| compound | case | method | remark | result |
|---|---|---|---|---|
| hydroxylated α-cristobalite SiO2(101) (single silanols, 4.9 OH/nm²) | band of the skeletal bend at CH bonded to two C and Hf (mixed with the bend of CH bonded to two C and Hf; skeletal bend at Hf bonded to five C, N and two O; the higher in wavenumber of 2 such; 2 modes per cell) at the reacting site before the step O-Hf(C5H5)(NMe2)(OH)* + H2O → O-Hf(C5H5)(OH)2* + HNMe2 (earlier: HfCp(NMe2)3 binds at O-H and loses NMe2 as HNMe2, then H2O replaces the grafted group's NMe2 with OH, releasing HNMe2), 1.6 nm² surface cell | r2SCAN+rVV10 | not checked against measurements | absolute IR intensity A per cell (E-field perpendicular to the surface) 0.0 km/mol |
| reaction Sc(Me-amd)Cp2(g) + 3 AlH3(N(CH3)3)(g) → Al3Sc(s) + 30/11 CpH(g) + 24/11 N(CH3)3(g) + 31/11 HCN(g) + 89/11 H2(g) | Me-amd: N,N'-dimethylacetamidinate | r2SCAN+rVV10//rev-vdW-DF2 | this method missed its lab check, putting depositions too far uphill | electronic energy of reaction 9.96 eV; Gibbs free energy change at 200 °C for gaseous reactants and products each at 1 bar 1.25 eV; Gibbs free energy change at 300 °C for gaseous reactants and products each at 1 bar -0.30 eV; Gibbs free energy change at 400 °C for gaseous reactants and products each at 1 bar -1.85 eV |